Calculated properties

1. the reaction COOH* → CO2* + H* on Ir(100): rev-vdW-DF2 (remark: not checked against measurements) reaction energy with each species adsorbed separately 0.23 eV